First-principles data

r2SCAN+rVV10 predicts that Lu₂F₃Cl₃ (P6̄m2, #187) has an atomic volume of 16 Å^3/atom.